vdW-DF-cx run on BTe [R-3m] finished: magnetization M = 0.00 μB/atom
r²SCAN run on cubic SiO2 [No. 230] finished: magnetization M = 0.00 μB/atom
r²SCAN run on orthorhombic IrBaO2 [No. 63] (remark: the magnetic order is undecided) finished: magnetization M = 0.09 μB/atom
r²SCAN run on Mg18Ni8CdInSb8Te12 [Pm] finished: magnetization M = 0.00 μB/atom
r2SCAN+rVV10 run on Ba2BiInSe5 [Pnma] finished: magnetization M = 0.00 μB/atom
r²SCAN run on rhombohedral ZnNi2Ge3 [No. 160] finished: magnetization M = 0.00 μB/atom
r²SCAN run on triclinic In4Au11AgPd20Ti4 [No. 2] finished: magnetization M = 0.00 μB/atom
r2SCAN+rVV10 run on tetragonal MgCu2SiS4 [No. 121] finished: magnetization M = 0.00 μB/atom
HSEsol run on monoclinic Ca2Li3PN4 [No. 12] finished: magnetization M = 0.00 μB/atom
r²SCAN run on orthorhombic Sn2Ga23As23 [No. 25] finished: magnetization M = 0.00 μB/atom
r²SCAN run on tetragonal WMgSiN4 [No. 82] finished: magnetization M = 0.00 μB/atom
r²SCAN run on cubic Pt12Sc4B [No. 229] finished: magnetization M = 0.00 μB/atom